Compound  Symmetry  Theory  Theoretical band gap [eV]
weberite-type Y$_3$TaO$_7$  C222$_1$  GW (G₀W₀@r2SCAN)  5.83
triclinic V$_3$SeI$_3$Br$_4$  P1  HSE06  1.50
monoclinic Ba$_3$La$_4$Te$_8$  C2/m  r2SCAN+rVV10  0.00
rhombohedral Fr$_2$BaZn$_3$F$_{12}$  R$\bar{3}$m  HSE06  0.00